Calculated properties

When AlFI(a) → AlI(a) + F(a) on the Al-terminated (110) face of Al<sub>3</sub>Ta is calculated with harmonic transition-state theory on RPBE//rev-vdW-DF2, the log10 of the forward rate coefficient in s⁻¹ at 200 °C is 6.4, the log10 of the forward rate coefficient in s⁻¹ at 300 °C is 7.6 and the log10 of the forward rate coefficient in s⁻¹ at 400 °C is 8.4.
We ran HSE06-D3(BJ)//r2SCAN+rVV10 on the reaction Si-H* + Ru(dmpd)2 → Si-Ru(dmpd)* + Hdmpd (with further changes of bonds; Ru(dmpd)2 = bis(2,4-dimethylpentadienyl)ruthenium) on Si(100)-(2×1), with one H on each dimer atom (1.18 nm² cell) (remark: not checked against measurements) and found that its adsorbed-product state energy with respect to the isolated reactants is -0.82 eV.
When lanthanum and tantalum co-doped tetragonal-phase HfO<sub>2</sub> (P42/nmc), at 6.25% and 6.25% of cation sites, respectively (zero external stress, random alloy modelled by one Hf<sub>28</sub>La<sub>2</sub>Ta<sub>2</sub>O<sub>64</sub> SQS) is calculated with r2SCAN+rVV10 (remark: the tetragonal cell is distorted, and is tetragonal only on average), the Bader charge of La (average) is 2.15 e, the Bader charge of Hf (average) is 2.73 e, the Bader charge of Ta (average) is 3.02 e and the Bader charge of O (average) is -1.36 e.
When the surface reaction BOC(CF<sub>3</sub>)(CHC(CF<sub>3</sub>)(O))(ads) → hfac(ads) + B(ads) on Rh(111) (hfac: hexafluoroacetylacetonate) is calculated with RPBE//rev-vdW-DF2, the activation energy from the adsorbed reactant is 1.64 eV.
We ran ωB97M-V/C-PCM//B3LYP-D4 on the aqueous In(OH)<sub>2</sub>(H<sub>2</sub>O)-NHIn(OH)<sub>2</sub>(H<sub>2</sub>O) + HF reaction (In–N cleavage, InN cluster model) (3 additional explicit waters, etchant concentration 1 mol/L, via initial coordination of the entering group to the metal) (remark: this method missed its lab check; the change with temperature is unreliable; the metal has fewer neighbors than in many solids, so may react far more easily than its film; the metal may hold too few waters; ωB97M-V's barriers on metals are below measured ones; forms with a further bridge, which can be much lower, were left out) and found that its log10 of the pseudo-first-order Eyring rate constant per bond in s⁻¹ at 80 °C and 1 mol/L etchant is 0.4.
When a surface Si atom (bonded to O and 2 C, and to O of the adsorbate; 1.3 Å below the adsorbate-free surface's top heavy atom) beside reacted N2O (turned into CH3N2O (with CH3 from the slab, on Si)) on TMS-functionalized α-cristobalite SiO<sub>2</sub>(101) with 2.4 O-TMS and 2.4 OH per nm² (coverage = 0.61/nm2) is calculated with HSE06 ΔSCF on r2SCAN+rVV10 geometries (remark: its lab check passed, but had no case like this; one of several forms of this termination; other products may be lower), the Si 2p3/2 binding energy (referenced to the vacuum level of the adsorbate-free surface, calibrated to one measured line) is 106.49 eV and the Si 2p3/2 binding energy shift relative to the substrate peak is -1.37 eV.
We ran r2SCAN ΔSCF on an O atom (neighbours Ga at 1.91 Å (which has 4 O), Ga at 1.94 Å (4 O), Zn at 2.16 Å (4 O), In at 2.31 Å (5 O)) in amorphous InGaZnO_x (In/Ga/Zn molar ratio 2/1/1) (pristine structure from quench run 1) (remark: not checked against measurements; a learned potential made the glass) and found that its O 1s binding energy relative to the average for oxygen in the defect-free film is 0.49 eV.
We ran B3LYP-D4/C-PCM on the first intermediate in the aqueous cleavage of the Si-N bond of Si(OH)3-NH2 (a cluster model of silicon nitride) by water (4 further explicit waters, in pure water, associative path; at this point: adduct) and found that its Si–N_LG distance (LG: leaving group) is 1.940 Å.
We ran DFT-r2SCAN on Si dangling-bond defect backed by Ge, O and Si, one each, near the interface of HfO<sub>2</sub>/SiO<sub>2</sub> on Si<sub>0.75</sub>Ge<sub>0.25</sub>(001) strained to Si (0.6 Å into the Si0.75Ge0.25 from interface 1, the upper (001) face of Si0.75Ge0.25 against SiO2, total charge 0, reaction: Si• + H2S → Si-SH + H) (remark: one path at one site in one model; the released atom ends up bonded, not free; more than one step, with one saddle converged; only H's modes are counted, with one too many at the saddle; not checked against measurements) and found that its zero-point energy correction to the forward activation energy, with hydrogen is 0.012 eV, its zero-point correction to the forward migration or reaction barrier for ²H is 0.009 eV, its zero-point vibrational energy correction to the reverse activation barrier, ordinary hydrogen (¹H) is 0.074 eV, its ΔZPE‡_rev (D) is 0.053 eV, its ZPE(final state) − ZPE(initial state), H isotope is -0.062 eV and its ZPE correction to the reaction energy (D) is -0.044 eV.
We ran HSE06 on r2SCAN geometries on a Ga atom (bonded to 4 O; 3.43 Å from the defect) at an O vacancy holding one H (charge +1; as H on metal; the missing O was bonded to 1 In, 1 Ga and 1 Zn; nearest metals Zn at 1.8 Å, In at 2.0 Å, Ga at 2.8 Å, Zn at 3.0 Å and Zn at 3.3 Å) in amorphous InGaZnO4 of low density (5.24 g/cm³) (remark: such values missed their lab check; a learned potential made the glass; the structure isn't a minimum in HSE06) and found that its ⁷¹Ga quadrupole coupling C_Q (eQV_zz/h) is -17.6 MHz.
We ran rev-vdW-DF2 on the decomposition of surface-bound OSiO to surface-bound SiO and oxygen adatom on Ir(211) and found that its breaking O-Si bond distance at the TS is 2.49 Å, its ν‡ (magnitude of the imaginary frequency, fixed slab) is 179 1/cm, its net atomic Bader charges summed over the adsorbate in the transition state is -0.16 e and its zero-point energy correction to the forward activation energy is -0.04 eV.
When a CuInP2S6-type monolayer of CuInP2Se6 (relaxed from a polar start, dipole pointing up) is calculated with HSE06 on r2SCAN+rVV10 geometries (remark: not checked against measurements; another form is lower than the polar one), the zone-center VBM energy with the top-side vacuum level set to zero is -6.047 eV and the conduction band minimum at Γ relative to the top vacuum level is -3.997 eV.
We ran transition-state theory on rev-vdW-DF2//r2SCAN+rVV10 on the reaction CH3* + H* → CH4(g) (recombinative desorption) at two bonded surface atoms (Ga-CH3 and N-H) on otherwise bare GaN(10-10) surface under +3.0% biaxial strain (A = 1.40 nm² per surface cell) (remark: r2SCAN+rVV10 missed its lab check on barriers) and found that its log10[k(700 °C)/s⁻¹] is 2.1, its log10[k(900 °C)/s⁻¹] is 4.0 and its log10[k(1100 °C)/s⁻¹] is 5.4.
When an adlayer of CN on Hf/N-terminated HfN(100) (1.03 nm² cell) is calculated with optB88-vdW//rev-vdW-DF2 (remark: not checked against measurements; lies above a mixture of thinner and denser layers in rev-vdW-DF2), the adlayer energy of formation normalized per adsorbate, 9.7 adsorbates per nm², reference gases CH<sub>4</sub>, NH<sub>3</sub> and H<sub>2</sub> is 2.14 eV.
When the reaction Ge-H* + aniline → Ge-NHPh* + H2 on hydrogen-passivated Si<sub>0.5</sub>Ge<sub>0.5</sub>(100)-(2×1) surface with a single H on every dimer atom (1.22 nm² supercell, gas pressure 10 Pa) is calculated with transition-state theory on rev-vdW-DF2//r2SCAN+rVV10 (remark: this method missed its lab check on sticking probabilities; from a constrained structure, not a true saddle; one random arrangement of the alloy; with estimated vibrations), the log10 of the site-normalised net rate (s⁻¹) at 150 °C, parallel reactions not considered is -19.0, the log10 of the site-normalised net rate (s⁻¹) at 250 °C, parallel reactions not considered is -15.5, the log10 of the site-normalised net rate (s⁻¹) at 350 °C, parallel reactions not considered is -13.1 and the log10 of the site-normalised net rate (s⁻¹) at 450 °C, parallel reactions not considered is -11.4.
When an In atom (bonded to 6 O at 2.06 to 2.36 Å) in In-Zn-O in the amorphous phase (In:Zn at. ratio 5:1) (pristine structure from quench run 1) is calculated with DFT-r2SCAN (remark: such values missed their lab check, which had only other elements; a learned potential made the glass), the ¹¹⁵In C_Q is -259 MHz and the asymmetry η<sub>Q</sub> of the quadrupole coupling tensor is 0.57.